Computed values

crystal & space group & system & method & remark & result \\
\hline
Ag$_{2}$BeSnTe$_{4}$ & I$\bar{4}$2m, no. 121 & - & PBEsol & - & formation energy -0.11 eV per atom \\
Cd$_{2}$S$_{3}$TeZn$_{2}$ & Cm, no. 8 & - & HSE06 & - & formation energy -0.76 eV per atom \\
Al$_{4}$AsS$_{3}$ & I4/mmm, no. 139 & - & optPBE-vdW & - & volume 18.0 Å³ per atom \\
CdZn7Se2Te6 & Pmm2 & -1.6% biaxial strain in the (010) plane & PBEsol & - & lowest optical phonon at the zone centre (negative if imaginary) 29.29 cm⁻¹ \\
Ta4CoP & I422 & - & r2SCAN+SOC & - & density of states within about 0.2 eV of the Fermi level 0.425 states/eV per atom \\
La2Ag3AuSi4 & C222 & at 1.5 GPa & PBEsol & without LO-TO splitting & highest zone-center phonon 438 cm⁻¹ \\
cristobalite-type germanium(IV) oxide & P4$_{1}$2$_{1}$2, no. 92 & +2.25% axial strain along [100] at fixed cross-section & PET-OMAD-S (machine-learned potential) & - & energy relative to the unstrained cell 0.963 meV/atom; uniaxial stress, positive in tension 0.941 GPa \\
Zn$_{2}$MgAsClI$_{2}$ & Pm, #6 & - & HSE06 & - & calculated smallest direct gap 2.574 eV \\